{"formula": "ordered IrGa0.5Al1.5", "sg": "Pmc21", "xc": "r2SCAN", "G [GPa]": 85.2, "modulus of elasticity [GPa]": 219, "Poisson's ratio ν": 0.29, "density [g/cm3]": 10, "K [GPa]": 167, "universal anisotropy index (5G_V/GR + KV/KR − 6)": 0.65}
{"formula": "GaCu2AgS4", "sg": "I-42m", "xc": "r2SCAN", "G [GPa]": 17.4, "modulus of elasticity [GPa]": 48.7, "Poisson's ratio ν": 0.40, "density [g/cm3]": 4.67, "K [GPa]": 80.0, "universal anisotropy index (5G_V/GR + KV/KR − 6)": 2.4}
{"formula": "Au5Ca", "sg": "F-43m", "xc": "r2SCAN", "G [GPa]": 29.2, "modulus of elasticity [GPa]": 80.8, "Poisson's ratio ν": 0.38, "density [g/cm3]": 14.4, "K [GPa]": 114, "universal anisotropy index (5G_V/GR + KV/KR − 6)": 0.37}
{"formula": "Zn2MgAs2", "sg": "P-3m1", "xc": "r2SCAN", "G [GPa]": 36.0, "modulus of elasticity [GPa]": 92.1, "Poisson's ratio ν": 0.28, "density [g/cm3]": 5.33, "K [GPa]": 69.7, "universal anisotropy index (5G_V/GR + KV/KR − 6)": 0.79}